Simulation summary

formula, symmetry, system, method, remark, result
orthorhombic Ba2NiIr, #38, "(001) facet, slab: large", RPBE, relaxed again to a c axis 14% longer than its try's, ΔE_H (RPBE) -0.55 eV; ΔE_S (RPBE) -2.339 eV; ΔE_H* − ΔE_S* (RPBE) 1.79 eV
tetragonal HfGeSe, #129, (001) facet, RPBE, -, ΔE_H (RPBE) 0.65 eV